r²SCAN + spin-orbit coupling predicts that electron carriers in ZnC4O4·2H2O (space group C2/c) (remark: The electrons are so heavy that they may hop rather than move in bands, which the calculation assumes) has a Seebeck coefficient S at T = 300 K and doping concentration 1e+18 cm⁻³ of -790 uV/K, a Seebeck coefficient S at T = 300 K and doping concentration 1e+19 cm⁻³ of -591 uV/K, a Seebeck coefficient S at T = 300 K and doping concentration 1e+20 cm⁻³ of -393 uV/K and a Seebeck coefficient S at T = 300 K and doping concentration 1e+21 cm⁻³ of -196 uV/K.
r²SCAN + spin-orbit coupling predicts that electron carriers in stannite-type Cu2ZnGeTe4 (remark: The undoped crystal's own electrons and holes change the coefficient by 10 μV/K or more up to 10²⁰ per cm³ at 300 K, up to 10²⁰ at 600 K and up to 10²⁰ at 900 K, and the second set's often at heavier doping and lower temperature too. Those values hang on the overlap, and on giving electrons and holes the same relaxation time. r2SCAN can close a real gap. HSE06 gives these bands a gap of 0.22 eV) has a Seebeck coefficient S at T = 300 K and doping concentration 1e+18 cm⁻³ of -6 uV/K, a Seebeck coefficient S at T = 300 K and doping concentration 1e+19 cm⁻³ of -8 uV/K, a Seebeck coefficient S at T = 300 K and doping concentration 1e+20 cm⁻³ of -28 uV/K and a Seebeck coefficient S at T = 300 K and doping concentration 1e+21 cm⁻³ of -27 uV/K.
r²SCAN + spin-orbit coupling predicts that holes in delafossite AgAlO2 (space group R-3m) has a Seebeck coefficient S at T = 300 K and doping concentration 1e+18 cm⁻³ of 760 uV/K, a Seebeck coefficient S at T = 300 K and doping concentration 1e+19 cm⁻³ of 562 uV/K, a Seebeck coefficient S at T = 300 K and doping concentration 1e+20 cm⁻³ of 364 uV/K and a Seebeck coefficient S at T = 300 K and doping concentration 1e+21 cm⁻³ of 172 uV/K.
r²SCAN + spin-orbit coupling gives hole carriers in Zn2SiO5 (space group Imm2) (remark: The holes are so heavy that they may hop rather than move in bands, which the calculation assumes) a Seebeck coefficient S at T = 300 K and doping concentration 1e+18 cm⁻³ of 775 uV/K, a Seebeck coefficient S at T = 300 K and doping concentration 1e+19 cm⁻³ of 577 uV/K, a Seebeck coefficient S at T = 300 K and doping concentration 1e+20 cm⁻³ of 378 uV/K and a Seebeck coefficient S at T = 300 K and doping concentration 1e+21 cm⁻³ of 177 uV/K.
r²SCAN + spin-orbit coupling predicts that hole carriers in Ba2InO3Cl (space group P4/nmm) has a Seebeck coefficient S at T = 300 K and doping concentration 1e+18 cm⁻³ of 553 uV/K, a Seebeck coefficient S at T = 300 K and doping concentration 1e+19 cm⁻³ of 354 uV/K, a Seebeck coefficient S at T = 300 K and doping concentration 1e+20 cm⁻³ of 157 uV/K and a Seebeck coefficient S at T = 300 K and doping concentration 1e+21 cm⁻³ of 28 uV/K.
HSE06 + spin-orbit coupling gives holes in BeP2 (space group P21/c) a Seebeck coefficient S at T = 300 K and doping concentration 1e+18 cm⁻³ of 516 uV/K, a Seebeck coefficient S at T = 300 K and doping concentration 1e+19 cm⁻³ of 319 uV/K, a Seebeck coefficient S at T = 300 K and doping concentration 1e+20 cm⁻³ of 134 uV/K and a Seebeck coefficient S at T = 300 K and doping concentration 1e+21 cm⁻³ of 28 uV/K.
HSE06 + spin-orbit coupling gives electrons in Sr2ZrO4 (space group Pbam) a Seebeck coefficient S at T = 300 K and doping concentration 1e+18 cm⁻³ of -459 uV/K, a Seebeck coefficient S at T = 300 K and doping concentration 1e+19 cm⁻³ of -265 uV/K, a Seebeck coefficient S at T = 300 K and doping concentration 1e+20 cm⁻³ of -101 uV/K and a Seebeck coefficient S at T = 300 K and doping concentration 1e+21 cm⁻³ of -30 uV/K.
HSE06 + spin-orbit coupling gives holes in ScO2 (space group C2/m) a Seebeck coefficient S at T = 300 K and doping concentration 1e+18 cm⁻³ of 705 uV/K, a Seebeck coefficient S at T = 300 K and doping concentration 1e+19 cm⁻³ of 507 uV/K, a Seebeck coefficient S at T = 300 K and doping concentration 1e+20 cm⁻³ of 311 uV/K and a Seebeck coefficient S at T = 300 K and doping concentration 1e+21 cm⁻³ of 135 uV/K.